First-principles data

We ran r²SCAN on monoclinic CoMo6Ti in C2/m and found that its density of states N(E) averaged over approximately EF ± 0.4 eV is 0.732 states/eV per atom, its spin polarization near EF is 8.91 % and its maximum local spin moment is 1.892 μ_B. We ran r²SCAN on neutral antisite W on the Ta sublattice (site 2 of 3) in orthorhombic W3NbTa2 in Cmmm (supercell size: 36 atoms) and found that its density of states N(E) averaged over approximately EF ± 0.4 eV is 0.668 states/eV per atom. When Y substituting for La in La2Ni9Si in Cmmm (1 in 6) is calculated with r²SCAN, the density of states N(E) averaged over approximately EF ± 0.4 eV is 0.863 states/eV per atom. When tetragonal Sn3In5 in P4/mmm is calculated with HSE, the density of states N(E) averaged over approximately EF ± 0.4 eV is 0.443 states/eV per atom. When a neutral C interstitial in Ca2AgAl7 in P4mm (40-atom cell) is calculated with r²SCAN, the density of states N(E) averaged over approximately EF ± 0.4 eV is 0.291 states/eV per atom. When Ge substituting for Sb in CsNaCd2Sb2 in P-3m1 (1 in 8) is calculated with DFT-LDA, the density of states N(E) averaged over approximately EF ± 0.4 eV is 0.300 states/eV per atom. We ran HSE on a neutral O vacancy (site 3 of 3) in Ag2P2O7 in C2/m (33-atom cell) and found that its density of states N(E) averaged over approximately EF ± 0.4 eV is 0.202 states/eV per atom. When a P substitutional on N (site 2 of 2) in trigonal Al4Zr8CN3 in P-3m1 (sublattice concentration 1/9) is calculated with HSEsol, the density of states N(E) averaged over approximately EF ± 0.4 eV is 0.291 states/eV per atom. We ran BEEF-vdW on BaCuSn in P-6m2 and found that its density of states N(E) averaged over approximately EF ± 0.4 eV is 0.713 states/eV per atom. We ran GGA-PBEsol on Nb substituting for Ni in L12 Ni3Fe in Pm-3m (1 in 24) and found that its density of states N(E) averaged over approximately EF ± 0.4 eV is 0.914 states/eV per atom, its spin polarization near EF is -54.36 %, its total magnetization of the cell is 34.92 μ_B and its maximum local spin moment is 2.853 μ_B. We ran TM on a Ti substitutional on Zr in tetragonal PdZr2Sb3 in P-4m2 (25% Ti doping) and found that its density of states N(E) averaged over approximately EF ± 0.4 eV is 0.581 states/eV per atom. We ran r2SCAN+SOC on Au substituting for Cu in ScCuGa2 in Cmcm (1 in 8) and found that its density of states N(E) averaged over approximately EF ± 0.4 eV is 0.367 states/eV per atom.